Computed values

[GGA-PBEsol] tetragonal AgMg2Ni in P4/mmm: C13 = 75.58 GPa, C33 = 92.04 GPa, C44 = 64.68 GPa, ν_H = 0.321, polycrystalline longitudinal elastic wave velocity v_l = 4.733 km/s, isotropic aggregate V_S = 2.428 km/s
[DFT-LDA] Sn3ZnO4 in Amm2: calculated minimum vertical band gap = 1.418 eV
[GGA-PBEsol] tetragonal Ni5PdPt4 in P4/mmm: cell volume per atom = 13 A^3/atom
[HSE] monoclinic Pt2S2Se4Sn in C2/m, neutral Pt_S, 27-atom simulation cell: calculated largest spacing between adjacent energy levels near the Fermi level = 1.276 eV, calculated HOMO-LUMO gap = 1.276 eV
[HSE] trigonal Cd5HgSeTe5 in P3m1, neutral V_Cd (site 4 of 5), 36-atom simulation cell: calculated largest spacing between adjacent energy levels near the Fermi level = 0.654 eV, calculated HOMO-LUMO gap = 0.000 eV
[DFT-LDA] trigonal AsSb4Te7 in P-3m1, Ge_As, on 1 of 4 sublattice sites (remark: doubtful): density of states N(E) averaged over approximately E_F ± 0.4 eV = 0.348 states/eV per atom
[r²SCAN] rhombohedral Ag2Al7La3 in R-3m, neutral Al_Ag, 48-atom simulation cell: density of states N(E) averaged over approximately E_F ± 0.4 eV = 0.361 states/eV per atom
[r²SCAN] trigonal CNZr2 in P3m1, neutral V_Zr (site 3 of 6), 36 atoms per supercell, pure elements as reference: energy of formation = 5.9 eV
[SevenNet-l3i5 (machine-learned potential)] LiBa5Nb4O15 in R-3m, neutral Ba vacancy (site 1 of 3), 25-atom cell, from the pure elements: energy of formation = 6.0 eV
[r2SCAN+rVV10+SOC] (001)-oriented tetragonal AuCu2 surface in I41/amd, d_slab = 23.0 Å: work function Φ = 4.8 eV
[r2SCAN+SOC] (010)-oriented orthorhombic Ir3Mg2Zn3 surface in Amm2, d_slab = 5.9 Å (remark: doubtful: it includes the strain energy of another functional's geometry): surface formation energy = 1.6 J m-2
[SCAN+rVV10] rhombohedral BiCa2O6Sn in R3, neutral Ca_i, 30 atoms per supercell, pure elements as reference (remark: doubtful: it includes the strain energy of another functional's geometry): energy of formation = -3.4 eV